* (111) BaTiO3/BaSnO3 perovskite SL, alternating 2 and 2 cation layers, stress-free, space group R-3m: HSE06 on r2SCAN+rVV10 geometries (remark: not checked against measurements; its symmetry isn't settled) theoretical E_g 4.05 eV
* lone Cr adatom on pristine Si(100) (asymmetric dimers, p(2×2) periodicity): transition-state theory on rev-vdW-DF2 with r2SCAN+rVV10's prefactor (remark: the same calculation in r2SCAN+rVV10 missed its lab check on barriers; the adatom is metastable, as it's lower once it enters or rearranges the surface; probably depends on the cell's size) hop frequency per pathway in the easiest direction at 25 °C 23000 s⁻¹, hop frequency per pathway in the easiest direction at 100 °C 990000 s⁻¹, hop frequency per pathway in the easiest direction at 250 °C 7.1e+07 s⁻¹, hop frequency per pathway in the easiest direction at 400 °C 7.7e+08 s⁻¹
* parallel two-layer stack of MgCl2 on SnS2 during interlayer slip from the AbC AbC state to the AbC BcA state, stacking sequence read from the bottom up, capital letters denote anions, lattice-matched by strain: DFT-LDA (remark: not checked against measurements) maximum lateral shear stress between the layers, starting from AbC AbC stacking 243 MPa
* tetragonal (P42/nmc) HfO2 with Si on 6.25% of the cation sites and Ce on 6.25% of the cation sites, stress-free, one quasi-random Hf28Si2Ce2O64 cell: HSE06 on r2SCAN+rVV10 geometries (remark: not checked against measurements; the tetragonal cell is distorted, and is tetragonal only on average) theoretical E_g (counting any defect levels) 4.04 eV
* Si3H8* dissociation to SiH3SiH2SiH2* + H* on the (100) face of Ni-terminated δ-Ni2Si, axes chosen so that b < a < c, carrying 13.4 Si per nm², 1.05 nm² surface supercell: optB88-vdW//rev-vdW-DF2 (remark: the same calculation in rev-vdW-DF2 missed its lab check on clean surfaces' barriers; the surface itself rearranges) forward activation barrier from the adsorbed reactant 0.71 eV, activation barrier for the back reaction starting from separately adsorbed products 1.93 eV, energy of the activated complex relative to the reactant in the gas phase -0.01 eV
* interstitial O near the interface of amorphous La2O3 on amorphous SiO2, 3.3 Å into the amorphous La2O3 from interface 1, bonded to 3 La + 1 O at charge 0, bonded to 4 La at charge -2: HSE06 hybrid DFT (remark: one site in one model; a metastable level; the defect moves or rebonds away from this site; this method missed its lab check) (0/-1) charge transition level above the a-La2O3 VBM 2.32 eV, E_C − E_t (0/-1, a-La2O3) 2.40 eV, (0/-1) charge transition level above the a-SiO2 VBM 4.43 eV, E_C − E_t (0/-1, a-SiO2) 3.04 eV
* W(110) surface, no adsorbates or surface termination groups, reaction Si2H6 → SiH3* + SiH3* (dissociative adsorption), surface cell area 1.13 nm²: r2SCAN+rVV10 ZPE correction to the reaction energy, separated reactants → product -0.07 eV
* Zn2SnO4 (P4122) with Ce on 12.5% of the Sn sites (1.5×10²¹ cm⁻³), periodic array of neutral dopants, at the undoped r2SCAN lattice, no spin-orbit coupling: LAK on r2SCAN geometries (remark: not checked against measurements) mean energy of the Ce f level in the conduction band (above the valence band edge) 2.88 eV, bottom of the Ce f level in the conduction band (above the valence band edge) 2.66 eV, top of the Ce f level in the conduction band (above the valence band edge) 3.37 eV, filling of the Ce f level in the conduction band 0.0 %, share on Ce of the Ce f level in the conduction band 93 %
* Cu (Fm-3m), [1-12] step on the (110) surface, 1 ML high, unreconstructed: LDA on rescaled PBEsol geometries (remark: not checked against measurements; not resolved from the numerical error) prefactor A of the repulsive energy per unit length A/w² between steps a distance w apart 2 meV Å
* TaN (tantalum nitride) (P-62m), Be dissolved, chemical-potential range limited by precipitation of the pure elements or by vacancies forming spontaneously, without other compounds as competing phases: optB86b-vdW on r2SCAN geometries (remark: not checked against measurements; may not be converged with the cell's size; this route is in doubt) activation energy for interstitial diffusion at equilibrium under Ta-rich conditions, referenced to the most stable site 3.53 eV, activation energy for interstitial diffusion at equilibrium under N-rich conditions, referenced to the most stable site 6.21 eV
* F absorbed interstitially just under the Al-terminated RuAl(100) surface, least tightly bound of 4 adsorbed F per cell (5.6 per nm²), incorporated at its most favorable site 2.15 to 4.3 Å into the slab, with the others kept on the surface: r2SCAN+rVV10 on rescaled rev-vdW-DF2 geometries (remark: the same calculation in rev-vdW-DF2 missed its lab check on pure metals; reference state: has an imaginary mode, so a lower structure may lie near) ΔE vs. F(ads) 5.02 eV
* wurtzite AlN, Zr atom occupying an Al lattice site, charge 0, spin 1/2, about Cs symmetry, nucleus: Al with 4 N at 1.87 to 1.92 Å, 3.01 Å from the atom with the most spin: r2SCAN on HSE06 geometries e²qQ/h of ²⁷Al -2.54 MHz, net spin within the atom's Voronoi cell 0.013 electrons